RhIn5 in Pmma, Pb substituting for In (site 2 of 4), 1 in 20 | r²SCAN | D(E) averaged from about 0.4 eV below to about 0.4 eV above EF 0.337 states/eV per atom
RhAgF₆ in R3̄, rhombohedral, Au incorporated on the Ag sublattice, 1 in 4 | MS-B86bl (remark: doubtful: the run may have ended in a false, metastable or unconverged electronic or spin state) | D(E) averaged from about 0.4 eV below to about 0.4 eV above EF 0.643 states/eV per atom | spin polarization near the Fermi level -21.23 % | net spin magnetisation per cell 3.314 Bohr magnetons | largest local spin magnetic moment μ_spin 0.586 Bohr magnetons